Mo$_2$W (Fmmm, orthorhombic), (010) surface plane, slab thickness = 9.0 Å by DFT (PBE) → work function 4.69 eV